First-principles data

r²SCAN+rVV10 gives silicon aluminum hafnium oxynitride glass (Si0.4Al0.31Hf0.29O1.507N0.225) (remark: a learned potential made the glass) a minimum thermal conductivity κ_min at 300 K from the Cahill model of 1.1 W/(m K), a high-temperature minimum thermal conductivity (Cahill model) of 1.2 W/(m K), a longitudinal sound velocity vl of 5.58 km s⁻¹ and a shear wave velocity of 3.12 km s⁻¹.
r²SCAN+rVV10 gives silicon boron oxynitride glass (Si0.91B0.09O1.06N0.596) (remark: a learned potential made the glass) a mass density ρm of 2.457 g/cm³, an elastic modulus (E) of 108.504 GPa, a mean coordination of the cations of 3.867, a mean bond length of 1.656 Å and a ΔEf of -2.129 eV/atom.
r²SCAN+rVV10 predicts that Hf0.5Nb0.37Ta0.13O2.25 glass (remark: a learned potential made the glass; this method failed its lab check; its conductivities tend to be low) has an Allen–Feldman thermal conductivity κAF at T = 100 K of 0.353 W/(m K), an Allen–Feldman thermal conductivity κAF at T = 150 K of 0.482 W/(m K), an Allen–Feldman thermal conductivity κAF at T = 200 K of 0.579 W/(m K), an Allen–Feldman thermal conductivity κAF at T = 250 K of 0.652 W/(m K), an Allen–Feldman thermal conductivity κAF at T = 400 K of 0.777 W/(m K) and an Allen–Feldman thermal conductivity κAF at T = 500 K of 0.817 W/(m K).
r²SCAN+rVV10 predicts that In0.47Sn0.31Si0.22O1.76 glass (remark: a learned potential made the glass; this method failed its lab check; its conductivities tend to be low) has an Allen–Feldman thermal conductivity κAF at T = 600 K of 0.762 W/(m K).
r²SCAN+rVV10 gives C-Si-B glass (19 at.% Si and 17 at.% B, balance C, mass density 2.982 g cm⁻³) (remark: a learned potential made the glass; this method failed its lab check; its conductivities tend to be low) an Allen–Feldman thermal conductivity κAF at T = 600 K of 1.96 W/(m K).
r²SCAN+rVV10 gives hafnium lutetium oxynitride glass (Hf0.6Lu0.4O0.72N0.72) (remark: a learned potential made the glass; this method failed its lab check; its conductivities tend to be low) an Allen–Feldman thermal conductivity κAF at T = 600 K of 0.853 W/(m K).
r²SCAN+rVV10 predicts that indium tungsten oxide glass (W/(In+W) = 0.18) (remark: a learned potential made the glass) has a minimum thermal conductivity κ_min at 300 K from the Cahill model of 0.81 W/(m K), a high-temperature minimum thermal conductivity (Cahill model) of 0.88 W/(m K), a longitudinal sound velocity vl of 4.39 km s⁻¹ and a shear wave velocity of 2.23 km s⁻¹.
r²SCAN gives Zr0.67Ti0.33 glass (remark: a learned potential made the glass; some cells are partly ordered; this method failed its lab check) a κe + κL at 600 K of 10.5 W/(m K).
r²SCAN+rVV10 gives Se0.43Ge0.28Te0.24Sb0.05 glass (remark: a learned potential made the glass) a high-frequency relative permittivity (ε∞) of 9.48 and a static dielectric constant ε0 of 15.5.
r²SCAN gives amorphous Ta73Zn18W9 oxide (remark: a learned potential made the glass) a static dielectric constant ε0 of 16.632.
r²SCAN+rVV10 gives silicon-hydrogen glass (76 at.% Si and 24 at.% H, mass density 2.041 g cm⁻³) (remark: a learned potential made the glass; this method failed its lab check; its conductivities tend to be low) a κ at 300 K in the Allen-Feldman model of 0.560 W/(m K) and a thermal diffusivity α at 300 K of 0.340 mm²/s.
r²SCAN gives Zr0.51Si0.29N0.2 glass (remark: a learned potential made the glass) a cv (harmonic, 100 K) of 0.193 J g⁻¹ K⁻¹, a cv (harmonic, 150 K) of 0.273 J g⁻¹ K⁻¹, a cv (harmonic, 200 K) of 0.323 J g⁻¹ K⁻¹, a cv (harmonic, 250 K) of 0.354 J g⁻¹ K⁻¹, a cv (harmonic, 300 K) of 0.375 J g⁻¹ K⁻¹ and a cv (harmonic, 400 K) of 0.398 J g⁻¹ K⁻¹.